Q: What does TASK on r2SCAN+rVV10 geometries give for a ferroelectric Pca2_1 Hf0.5Zr0.5O2(001) film sandwiched between Mo(110) electrodes under short-circuit conditions (8 cation planes, ordered alloy film, bcc Mo strained in-plane to the film, monodomain with abrupt interfaces, P from cubic fluorite, top electrode's first atomic layer swapped entirely for Ta, down-polarized (away from the top interface)) (remark: not checked against measurements)?
A: The out-of-plane electric field in the film (negative when opposite to the polarization) is 1.3 MV/cm.